First-principles data

Crystal	Symmetry	Case	Functional	Remark	DOS near E_F (about ±0.4 eV) [states/eV per atom]
beta-PdCu	-	point defect Mg_Cu, on 1 of 16 sublattice sites	r2SCAN+SOC	doubtful	0.703
Ti5Mo	P-1	neutral Mo vacancy, 36-atom cell	rMS-RPBEl	-	1.297
La₅Sn₃Cl	P6₃/mcm, no. 193	point defect Br_Cl, on 1 of 4 sublattice sites	vdW-DF3-opt1	-	0.823
SrMg₂In₉	P4/mmm, no. 123	point defect In_Mg⁰, periodic cell with 24 atoms	DFT (LDA)	-	0.458